Computed values

formula	symmetry	system	functional	workfunction [eV]
Ir$_{3}$Pt	Pmmn, orthorhombic	(010)-oriented surface, film thickness 7.7 Å	PBE	5.66